1. cubic-phase TaN (100) surface, bare before adsorption, with 2.6 × 10¹⁴ Cl atoms/cm² adsorbed, 0.77 nm² cell: r2SCAN+rVV10 (remark: from a provisional projection; the starting surface has a lower form) bond-averaged Cl-Ta ICOHP for added Cl atoms with Ta coordination number 1 -4.74 eV, mean ICOBI per Cl–Ta bond, added Cl with 1 Ta neighbours 0.73